At the vdW-DF-cx level, monoclinic BiPd2Te3 (Cm, no. 8) shows a volume of 25 Å³ per atom.